Calculated properties

Crystal; Space group; Case; Theory; Remark; Result
SiO2/Si(001) structure after nitridation; -; "Si atom (bonded to 1 O at 1.68 Å and 3 Si at 2.32 to 2.36 Å; 1.2 Å into the Si from the interface) in a stack"; PBEsol ΔSCF on HSE06 geometries; "atoms' shifts narrowly missed their lab check; one small model of the interface; the frozen core made Si's shifts 12% too large in test molecules"; "ΔBE(Si 2p) vs. the mean in the Si interior 0.70 eV; Si 2p XPS shift (initial-state part, referenced to the average peak position inside the Si) 0.29 eV; final-state part of the Si 2p CLS (vs. Si interior mean) 0.41 eV"
diamond cubic Si; Fd-3m; C on Si's site next to interstitial H, charge +1, atom: Si with 1 C at 1.98 Å and 3 Si at 2.36 to 2.41 Å, 2.0 Å from the defect; r2SCAN ΔSCF; "such values missed their lab check; one k-point can split like atoms by about 0.3 eV; the frozen core may make Si's shifts 10 to 20% too large"; "Si 2p core-level shift (CLS) referenced to the ideal bulk crystal 0.80 eV; Si 2p initial-state CLS vs. defect-free bulk 0.75 eV; final-state relaxation contribution to the Si 2p BE shift from the perfect-lattice value 0.05 eV"